Simulation summary

Task: estimate the a mean-field microkinetic model on r²SCAN+rVV10//rev-vdW-DF2 (worse than guessing on published processes) result for thermal ALD of Ru on Ru(0001) from Ru(acac)3, then CH3CH2I, then H2 (doses: 10 Pa for 2 s then 100 Pa for 10 s then 100 Pa for 10 s, with 5 s purges, acac: acetylacetonate) (remark: this model missed its lab check; the model has no sink for the precursor's carbon, so any that stays limits growth; no sign that the precursor is stable).
Answer: high-temperature end of the ALD window for a scan from 50 to 400 °C 400 °C

Task: estimate the r²SCAN-D4//ωB97X-D3(BJ) result for the pre-reactive complex for the protonolysis reaction GaF3 + HI → GaF2I + HF in the gas phase (spin multiplicity 1) (remark: not checked against measurements).
Answer: enthalpy at 298 K with respect to the infinitely separated reactants -50.7 kJ/mol